Simulation summary

We ran r2SCAN+D3(BJ) on monoclinic GaInSSe (space group C2/m) and found that its lattice parameter a is 10.68 angstrom, its lattice parameter b is 3.850 angstrom and its c is 10.12 angstrom.
We ran DFT-r2SCAN on the F(O) defect in monoclinic Cu2AgO4 (space group C2/c) (1/16 substitution) and found that its lattice parameter a is 7.860 angstrom, its lattice parameter b is 10.03 angstrom, its c is 5.509 angstrom, its mean dopant-site bond length (CN = 3) is 2.050 angstrom and its relative change in volume per atom is 1.035 %.